Calculated properties

With r2SCAN meta-GGA, we obtain for monoclinic HfAg₂S₂Se (C2/m, no. 12) (under uniaxial strain of -1% in the [010] direction) a directionally averaged hole effective mass (harmonic mean) of 0.648 m_0, a strain energy per atom of 0.489 meV per atom and a σ (uniaxial, tension positive) of -0.668 GPa.
With r2SCAN+D3(BJ), we obtain for rhombohedral TiSHCl (R3m, no. 160) ((0001) biaxial strain, ε = -1.6%) a directionally averaged hole effective mass (harmonic mean) of 0.999 m_0, a strain energy per atom of 6.007 meV per atom and an average in-plane stress (tensile positive) of -4.262 GPa.
With r2SCAN meta-GGA, we obtain for NaBa4Ta3O12 (Im-3m) (+1.5% shear strain between [110] and [001]) (remark: doubtful) a directionally averaged hole effective mass (harmonic mean) of 1.121 m_0.
Calculations on CaAgAsS4 (I-4) with DFT (PBEsol) (remark: doubtful) yield a directionally averaged hole effective mass (harmonic mean) of 5.381 m_0.
Calculations on trigonal Al₂In₂SbAs₃ (P3m1, no. 156) with r2SCAN meta-GGA yield a directionally averaged hole effective mass (harmonic mean) of 0.173 m_0.
Calculations on Sc2GeTe4 (Fd-3m) with r2SCAN meta-GGA yield a directionally averaged hole effective mass (harmonic mean) of 0.311 m_0, a Hill shear modulus of 8.14 GPa, an E_VRH of 22.96 GPa, a second-order elastic constant C11 of 53.34 GPa and a second-order elastic constant C12 of 37.20 GPa.
With r2SCAN+D3(BJ), we obtain for C4H6Cl10Si4 (P-1) a directionally averaged hole effective mass (harmonic mean) of 2.045 m_0.
Calculations on triclinic CuAg₂PO₄ (P1, no. 1) (under uniaxial strain of +0.8% in the [001] direction) with BEEF-vdW yield a directionally averaged hole effective mass (harmonic mean) of 2.735 m_0.